Computed values

Compound  Symmetry  Case  Theory  Formation energy [eV]
Hf2BN  Cmcm, no. 63  neutral N-site vacancy (V(N)), N-rich  r2SCAN  3.63
Sr5Zn6As8  C2/m  neutral Zn vacancy, Zn-rich  r2SCAN  1.08